Calculated properties

Calculations on neutral P on the vanadium site (site 2 of 2) in VPO$_{4}$F (space group P$\bar{1}$) (28-atom supercell) with r²SCAN yield a calculated largest spacing between adjacent energy levels near the Fermi level of 1.073 eV and a calculated energy gap between occupied and unoccupied states of 0.030 eV.
With vdW-DF2, we obtain for Cu substituting for Os in CsCl-type osmium monosilicide (on 1 of 16 sublattice sites) a density of electronic states g(E) within roughly 0.4 eV on either side of the Fermi level of 0.216 states/eV per atom.
With HSE, we obtain for Ga substituting for Sc in rock-salt ScS (space group Fm-3m) (1 in 16) an energy of substitution of 2.98 eV.
Calculations on VScB$_{4}$ (space group P6/mmm) with PET-OMAD-S (machine-learned potential) yield a c$_{44}$ of 216.4 GPa, a ν (Hill average) of 0.125, a polycrystalline longitudinal sound velocity of 10.62 km s⁻¹, a polycrystalline transverse sound velocity of 6.953 km s⁻¹ and a Θ$_{D}$ (elastic) of 1106 K.
Calculations on SiBiTe3 (space group P-31m) with r²SCAN (remark: doubtful: it includes the strain energy of another functional's geometry) yield a formation energy from the elements of -0.23 eV per atom.
Calculations on TiIrAl2 (space group I-4m2) with GGA-PBEsol yield a formation energy from the elements of -0.66 eV per atom.
With SevenNet-0 (machine-learned potential), we obtain for BeCdHg3S5 (space group P1) a polycrystalline transverse sound velocity of 1.716 km s⁻¹ and a Θ$_{D}$ (elastic) of 199.9 K.
Calculations on a (001) slab of ScSbO$_{4}$ (space group P2$_{1}$/c) (10.5 Å slab) with MACE-MPA-0 (machine-learned potential) yield a surface energy γ of 1.27 J m⁻².